First-principles data

At the DFT (LDA) level, HfO2:La (Pca2₁, 6.25% cation-site substitution, 1.56% of O sites vacant for charge balance) (in-plane lattice fixed to the polar phase's (111) plane at +3% biaxial strain, most stable orientation of this phase, one Hf30La2O63 special quasirandom structure) (remark: not checked against measurements) shows a shortest cell edge in the pseudocubic setting of 5.070 Å, an intermediate pseudocubic lattice constant of 5.088 Å and a pseudocubic long-axis length of 5.272 Å.